{"compound": "trigonal silver aluminum selenide", "space_group": "P3m1, No. 156", "experiment": "AgAlSe2 (chalcopyrite, I-42d): density = 5.07 g/cm³ (X-ray)", "method": "HSE06", "a-axis length [Å]": 3.722, "c-axis length [Å]": 7.146, "mass per unit volume [g/cm3]": 5.670, "average nearest-neighbor distance ⟨d_NN⟩ [Å]": 2.550, "closest atom–atom distance [Å]": 2.517}
{"compound": "half-Heusler LuPtSb", "space_group": "F-43m, No. 216", "system": "As_Sb, 1 out of 8", "method": "r2SCAN+SOC", "substitution energy E_sub [eV]": 0.4}
{"compound": "monoclinic Fe-Pt-Ni compound Fe₃Pt₄Ni₂", "space_group": "C2/m, No. 12", "method": "EAM (force field)", "wavenumber of the lowest-lying optical phonon at the Brillouin zone centre (negative if imaginary) [cm⁻¹]": 56.71}
{"compound": "tetragonal Ca-Ni-Cu compound CaNi₂Cu₄", "space_group": "I4/mmm, No. 139", "system": "Au_Ni, 1 out of 8", "method": "r2SCAN-L", "electronic density of states near the Fermi level (within about 0.4 eV) [states/eV per atom]": 0.578}